Computed values

Ga-Zn-O in the amorphous phase (Ga:Zn at. ratio 1:2), O atom (neighbours Ga at 1.93 Å (which has 3 O), Zn at 1.94 Å (4 O), Zn at 1.99 Å (4 O), Zn at 2.04 Å (3 O); 2.41 Å from the defect) at an O vacancy holding two H (charge 0; as two H on metals; the missing O was bonded to 1 Ga and 3 Zn; nearest metals Ga at 1.7 Å, Zn at 2.2 Å, Zn at 2.4 Å, Zn at 2.5 Å and Zn at 3.3 Å) | DFT-r2SCAN (remark: not checked against measurements; a learned potential made the glass; includes a lasting rearrangement of the glass; with the core hole its sign may differ) | initial-state contribution to the O 1s binding energy shift from the average over O atoms in the defect-free film 0.34 eV | O 1s BE shift (initial state only, same atom, defective minus pristine) 0.55 eV
Na₂Si₂O₅ in the amorphous state, one H2 molecule, at one cell's lowest site, centred 2.47 Å from the nearest atom of the undisturbed glass, closest contact H to O 2.36 Å | r2SCAN+rVV10 (remark: not checked against measurements; a learned potential made the glass; bonds of the glass change) | solution energy (relative to the free gas, negative if bound) -0.14 eV | ZPE correction to E_sol 0.11 eV
Ta-terminated (0001) face of θ-TaN, ordered monolayer of the carboxylic acid C11H5F17O2 (R-COOH → RCOO* + ½ H2, R = 1H,1H,2H,2H-perfluorodecyl), 2.69 molecules per nm², 1 per cell | rev-vdW-DF2 (remark: a carboxylate has bent over, and binds through its carbon too) | number of gauche torsions along the tails, N_g 0 per cell | mean number of adsorbate–substrate bonds 9 per molecule | mean molecule–substrate oxygen–tantalum bond distance 2.27 Å | mean molecule–substrate carbon–tantalum bond distance 2.46 Å
α-cristobalite SiO2(101) with 4.9 single silanols per nm², band of the O-H stretch of OH bonded to Zr (the 2nd highest in wavenumber of 3 such; one mode per cell) at the reacting site before the step Zr-O-H* + Hf(NMe2)4 → Zr-O-Hf(NMe2)3* + HNMe2 (earlier: ZrCl4 binds at O-H and loses Cl as HCl, then H2O replaces the grafted group's Cl with OH, releasing HCl (three times)), 1.6 nm² cell | rev-vdW-DF2 | average bond length for the stretching mode 0.970 Å
bare TiN(100) surface, surface N atom (bonded to 5 Ti, and to C of the adsorbate; level with the adsorbate-free surface's top heavy atom) beside intact adsorbed CH2, coverage 0.86 per nm² | r2SCAN+rVV10 | minimum N–Ti bond length 2.19 Å | length of the longest nitrogen–titanium bond 2.22 Å | nitrogen–carbon bond distance to the adsorbate 1.46 Å
amorphous InGaZnO₄ slab bearing 6.9 OH per square nanometer of surface, band of the Ga-O stretch of O bonded to Ga, In and Zn (mixed with the Zn-O stretch of O bonded to two Ga and two Zn; one mode per cell) at the reacting site before the step O-H* + O-ZnEt* → (O)2Zn* + C2H6 (earlier: ZnEt2 binds at O-H and loses Et as C2H6), 1.2 nm² cell | rev-vdW-DF2 (remark: one small patch, and a learned potential made the glass) | average bond length for the stretching mode 1.914 Å
AlH(CH3) adsorbed on Al-terminated RuAl(100) precovered with 2.5 Me-amd per nm², 1.61 nm² cell, Me-amd: N,N'-dimethylacetamidinate | RPBE//rev-vdW-DF2 (remark: the same calculation in rev-vdW-DF2 missed its lab check on clean surfaces; the clean surface's cell may differ in width) | adsorption energy difference from the bare surface (positive if weaker) 0.50 eV
reaction Mo(CH2CHCH2)Cp(CO)2* → MoCp(CO)2* + CH2CHCH2* on Mo(321) precovered with 10.8 H per nm², 1.67 nm² cell | r2SCAN+rVV10//rev-vdW-DF2 (remark: the same calculation in rev-vdW-DF2 missed its lab check on clean surfaces' barriers; the clean surface was searched harder than the layer; the clean surface's value is doubtful; it binds differently on the clean surface) | change in apparent activation energy relative to the clean surface, both measured from the gas phase 2.89 eV